Simulation summary

C2H6Cd (No. 14), at 1 GPa | r2SCAN+D3(BJ) (remark: doubtful) | hole mass (harmonic mean over directions): 2.337 m_e
Cr3Pb2As2O2 (No. 119), -3% biaxial strain parallel to (001), zero out-of-plane strain | PBEsol+DMFT | theoretical band gap: 0.00 eV
CH3F2NOS (No. 2), ε_biax = +2% in the (100) plane | MACE-MPA-0+D3(BJ) (machine-learned potential) (remark: doubtful: it relaxed to a cell whose proportions differ from the given one's by over 8%) | volume: 12.7 Å³/atom
Bi6Se4S2Te3 (No. 2) | r²SCAN (remark: doubtful: it includes the strain energy of another functional's geometry) | formation energy: -0.33 eV/atom
WAs2 (No. 12) | LDA | density of states within about 0.2 eV of the Fermi level: 0.399 states/eV per atom
Ti5TaSiC3 (P3m1) | HSE | density of states within about 0.2 eV of the Fermi level: 0.361 states/eV per atom
PbNb5 (No. 65) | GGA-PBEsol | elastic Debye temperature: 293.5 K
LiNbWO6 (P-421m) | LDA (remark: doubtful) | electron effective mass: 0.83 m_e
PdAu3Sn6 (P3m1), -1.6% biaxial strain in the (0001) plane | GGA-PBEsol | energy relative to the unstrained cell: 4.893 meV/atom | mean in-plane stress, positive in tension: -1.897 GPa
Zr6HfN7 (No. 166), at 3 GPa | r²SCAN | density of states within about 0.4 eV of the Fermi level: 0.319 states/eV per atom
Sn4InNi2Au (No. 164) | r²SCAN | density of states within about 0.2 eV of the Fermi level: 0.396 states/eV per atom
Cd2PbSTe2 (No. 44), +1.5% biaxial strain parallel to (001), zero out-of-plane strain | DD-PBE0 | theoretical smallest direct gap: 1.809 eV
HfTiSSe3 (Pm), +1.5% shear strain between [010] and [100] | HSE06+D3(BJ) | theoretical smallest direct gap: 0.743 eV
CuHfZr (No. 129) | LAK | density of states within about 0.2 eV of the Fermi level: 0.494 states/eV per atom
ZnFeTa2 (No. 123) | OFR2 | volume: 14.7 Å³/atom
IrFeCaGe2 (No. 119) | HSE (remark: doubtful: it includes the strain energy of another functional's geometry) | formation energy: -0.44 eV/atom